Computed values

Compound; Case; Theory; Remark; Result
silicon (111) terminated atop every surface silicon atom by hydrogen, with 7.8 hydrogen per nm² exchanged for fluorine; one impact of a neutral 50 eV Ar atom, normal-incidence trajectory, lateral offset 1.72 Å from F (1.6 Å above top) and 1.72 Å from Si (at top), T = 0 K, depths from the top host atom (positive into the slab); r2SCAN molecular dynamics; one trajectory, not a mean; "potential energy change ΔV at 27.7 fs along the trajectory 23.44 eV; potential energy change ΔV at 28.7 fs along the trajectory 24.59 eV; potential energy change ΔV at 115.2 fs along the trajectory 34.70 eV; potential energy change ΔV at 212.3 fs along the trajectory 28.68 eV; potential energy change ΔV at 338.3 fs along the trajectory 25.89 eV; potential energy change ΔV at 506.3 fs along the trajectory 23.28 eV"
(2×1)-O phase on Mo(110), with half a monolayer of O in threefold hollow sites; one impact of a neutral 25 eV Kr atom, incident along the normal, on a line that passes 0.97 Å from Mo 0.1 Å below the top and 1.70 Å from Mo at the top, slab at 0 K, depths below the host's highest atom, negative above it; r2SCAN molecular dynamics; one trajectory, not a mean; "potential energy change ΔV at 54.9 fs along the trajectory 10.19 eV; potential energy change ΔV at 87.9 fs along the trajectory 13.64 eV; potential energy change ΔV at 114.9 fs along the trajectory 16.12 eV; potential energy change ΔV at 141.9 fs along the trajectory 16.62 eV; potential energy change ΔV at 189.9 fs along the trajectory 10.26 eV; potential energy change ΔV at 213.9 fs along the trajectory 7.04 eV"
HfO₂(-111) (monoclinic, clean surface); one impact of a neutral 25 eV Xe atom, incident at 90° to the surface plane, undeflected path 0.80 Å from O and 1.59 Å from Hf, respectively 1.2 and 1.2 Å beneath the highest host atom, depth positive below that atom, target temperature 0 K; r2SCAN molecular dynamics; one trajectory, not a mean; "potential energy change ΔV at 1.3 fs along the trajectory -0.05 eV; potential energy change ΔV at 11.6 fs along the trajectory -0.08 eV; potential energy change ΔV at 22.3 fs along the trajectory 0.01 eV; potential energy change ΔV at 33 fs along the trajectory 0.86 eV; potential energy change ΔV at 43.9 fs along the trajectory 4.21 eV; potential energy change ΔV at 58 fs along the trajectory 11.48 eV"
bare Ru(0001); one impact of a neutral 25 eV Cl atom, incident along the normal, on a line that passes 0.77 Å from Ru at the top and 1.30 Å from Ru 2.0 Å below the top, slab at 0 K, depths below the host's highest atom, negative above it; r2SCAN molecular dynamics; one trajectory, not a mean; "potential energy change ΔV at 0.7 fs along the trajectory -1.90 eV; potential energy change ΔV at 5.9 fs along the trajectory -2.98 eV; potential energy change ΔV at 11 fs along the trajectory -3.41 eV; potential energy change ΔV at 16.3 fs along the trajectory 4.21 eV; potential energy change ΔV at 20.2 fs along the trajectory 12.86 eV; potential energy change ΔV at 24.1 fs along the trajectory 5.13 eV"
initially bare β-Si3N4(10-10), then modified (2 N replaced by 3 O: 3.0 per nm²); recoil ejection of SiO3 from the surface, kick along the outward normal to the group SiO3 as a whole with ligands that it shared with its neighbours, which has 1 Si-N and 3 O-Si bonds to the surface and whose Si lies 1.04 Å below the highest atom, 1.32 nm² cell at 0 K, one trajectory after a recoil of 27.13 eV; r2SCAN molecular dynamics; -; "potential energy change ΔV at 6.58 fs along the trajectory 3.71 eV; potential energy change ΔV at 13.52 fs along the trajectory 8.74 eV; potential energy change ΔV at 22.25 fs along the trajectory 12.47 eV; potential energy change ΔV at 31.61 fs along the trajectory 14.19 eV; potential energy change ΔV at 42.15 fs along the trajectory 14.60 eV; potential energy change ΔV at 52.75 fs along the trajectory 15.10 eV"
(100) germanium substrate, originally bare with buckled dimers in a p(2×2) pattern, that has taken up 3.1 × 10¹⁴ O atoms cm⁻²; recoil ejection of Ge from the surface, kick along the outward normal to the Ge atom, which has 1 Ge-Ge and 3 Ge-O bonds to the surface and is outermost, 1.28 nm² cell at 0 K, one trajectory after a recoil of 4.322 eV; r2SCAN molecular dynamics; may be off, as the trajectory didn't conserve energy well; "potential energy change ΔV at 16.39 fs along the trajectory 0.89 eV; potential energy change ΔV at 34.39 fs along the trajectory 1.65 eV; potential energy change ΔV at 58.39 fs along the trajectory 2.27 eV; potential energy change ΔV at 88.39 fs along the trajectory 2.72 eV; potential energy change ΔV at 124.39 fs along the trajectory 3.13 eV; potential energy change ΔV at 169.39 fs along the trajectory 3.44 eV"
TiN(100) surface without adsorbates; one impact of a neutral 15 eV Ar atom, along the surface normal, targeted 0.1 Å off the highest Ti atom, path 0.10 Å from Ti (0.2 Å deep) and 0.10 Å from N (2.2 Å deep), 0 K slab, depth zero at the host's highest atom, positive downward; r2SCAN molecular dynamics; one trajectory, not a mean; "potential energy change ΔV at 59.7 fs along the trajectory 9.63 eV; potential energy change ΔV at 79.3 fs along the trajectory 6.00 eV; potential energy change ΔV at 99 fs along the trajectory 5.56 eV; potential energy change ΔV at 115.8 fs along the trajectory 5.98 eV; potential energy change ΔV at 132.6 fs along the trajectory 6.25 eV; potential energy change ΔV at 152.3 fs along the trajectory 6.03 eV"
OH,H-passivated GaN(10-10) (1 OH per outermost Ga, 1 H per outermost N); recoil ejection of Ga(OH) from the surface, COM kick to Ga(OH) along the outward normal, E_recoil = 12.06 eV, 3 Ga-N bonds to slab, group's Ga at depth 2.15 Å from topmost atom, A_cell = 0.99 nm², T = 0 K, one run; r2SCAN molecular dynamics; -; "potential energy change ΔV at 10.3 fs along the trajectory 1.25 eV; potential energy change ΔV at 20.8 fs along the trajectory 3.47 eV; potential energy change ΔV at 34.3 fs along the trajectory 6.09 eV; potential energy change ΔV at 50.8 fs along the trajectory 7.61 eV; potential energy change ΔV at 73.3 fs along the trajectory 9.00 eV; potential energy change ΔV at 103.3 fs along the trajectory 8.60 eV"